{"compound": "FeSi-type RuSi", "system": "substitutional Ge on the Si site (GeSi)", "method": "HSE06 hybrid DFT", "remark": "this method missed its lab check", "sole stable charge state [e]": 0.00}
{"compound": "ordered Sc0.125Al0.875N", "space_group": "Cm", "system": "substitutional Y on the Al site (YAl), ordered compound, not a random alloy, Wyckoff site 2a, 4 × N at d_avg = 1.91 Å", "method": "r²SCAN with HSE06 band edges", "remark": "a further charge may be stable", "sole stable charge state [e]": 0.00}
{"compound": "zinc-blende InAs", "space_group": "F-43m", "system": "substitutional Sc on the In site (ScIn)", "method": "DD-RSH-CAM", "remark": "this method missed its lab check", "sole stable charge state [e]": 0.00}
{"compound": "ordered Ge0.25Si0.75", "space_group": "P-4m2", "system": "substitutional Ru on the Si site (RuSi), ordered alloy, 1c site with 4 Si nearest neighbors at an average distance of 2.36 Å", "method": "r²SCAN with HSE06 band edges", "remark": "a further charge may be stable; this method missed its lab check", "sole stable charge state [e]": 0.00}
{"compound": "cuprite Cu2O", "system": "substitutional S on the O site (SO)", "method": "DD-RSH-CAM", "sole stable charge state [e]": 0.00}
{"compound": "3C-SiC", "space_group": "F-43m", "system": "Hf on Si's site", "method": "DD-RSH-CAM", "sole stable charge state [e]": 0.00}
{"compound": "zinc-blende AlAs", "system": "substitutional Sc on the Al site (ScAl)", "method": "HSE06 hybrid DFT", "sole stable charge state [e]": 0.00}
{"compound": "zinc-blende Ge0.5Si0.5", "system": "substitutional Zr on the Ge site (ZrGe)", "method": "r²SCAN with HSE06 band edges", "sole stable charge state [e]": 0.00}